DFT results

## hydroxylated bixbyite In2O3(111), with 3.4 bridging OH per nm², surface In atom (bonded to 5 O, and to O of the adsorbate; 1.2 Å below the adsorbate-free surface's top heavy atom; In-O 2.09 to 2.48 Å, In-adsorbate O 2.12 Å) beside intact adsorbed HCOOH, coverage 0.56 per nm²
r2SCAN ΔSCF on r2SCAN+rVV10 geometries results
remark: at best metastable, as a reacted form is lower
core-level In 3d5/2 binding-energy shift (relative to the substrate's own line): 0.53 eV
initial-state part of the In 3d5/2 shift (relative to the substrate's own line): 0.36 eV
final-state (screening) part of the In 3d5/2 shift (relative to the substrate's own line): 0.17 eV